First-principles data

MgPtIn in F-43m
functional: LAK
calculated band gap: 0.00 eV

ScHfTi2P2 in I4mm
functional: DFT-PBEsol
electron-phonon resistivity at 300 K: 29.9 μΩ-cm

Pd3AuInSn in P3m1
functional: SevenNet-l3i5 (machine-learned potential)
lowest Γ-point phonon frequency excluding acoustic modes (imaginary reported as negative): 43.95 cm-1

Rb2LiAlH6 in P-3m1
functional: DFT-PBEsol
C33: 72.16 GPa
C44: 7.40 GPa
Poisson's ratio (Voigt–Reuss–Hill average): 0.223
longitudinal wave velocity of the polycrystalline aggregate: 3.901 km/s
polycrystalline transverse sound velocity: 2.329 km/s
Debye temperature Θ_D from the average sound velocity: 317.7 K

SrPtGa in P63/mmc
functional: DFT-PBEsol
ρλ product along [001]: 17.35 10⁻¹⁶ Ω m²

ZrPt2Ge3 in Pm
functional: DFT (LDA)
remark: doubtful: it includes the strain energy of another functional's geometry
ΔE_f: -0.33 eV/atom

ordered Ba0.5Sr0.5Ag2 in Immm
functional: DFT-PBEsol
atomic volume: 26.9 A^3/atom

In4Al2NSbAs4 in Pm, under uniaxial strain of +0.5% in the [100] direction
functional: PBE0-1/3
strain energy: 0.186 meV/atom
σ_uniaxial (tensile > 0): 0.464 GPa

AlB2N3 in Imm2, under 4 GPa
functional: DFT-PBEsol
lowest Γ-point phonon frequency excluding acoustic modes (imaginary reported as negative): 349.0 cm-1
orientation-averaged phonon thermal conductivity at room temperature: 170.7 W/(m·K)
isotopically pure lattice thermal conductivity κ_pure at room temperature, averaged over x, y and z: 181.2 W/(m·K)

CaNiSn in P4/nmm
functional: DFT-HSE06
atomic volume: 22.7 A^3/atom

LaRu2SiAs in I4mm, under 2 GPa
functional: DFT-PBEsol
DOS within ~0.2 eV of E_F: 0.446 states/eV per atom

Ca4TaNbP6 in C2
functional: DFT-PBEsol
ΔE_f: -0.82 eV/atom

Mg2HgSTe2 in Imm2
functional: DFT-HSE06
atomic volume: 30.5 A^3/atom

Sc2WC2 in C2/c
functional: MACE-MPA-0 (machine-learned potential)
lowest Γ-point phonon frequency excluding acoustic modes (imaginary reported as negative): 112.1 cm-1

Mg2Cd4TeSSe4 in C2/m
functional: DFT-HSE06
calculated band gap: 0.33 eV

CsRbHCl in R3m, ε_biax = -0.8% in the (0001) plane
functional: DFT-r2SCAN
lowest Γ-point phonon frequency excluding acoustic modes (imaginary reported as negative): 51.03 cm-1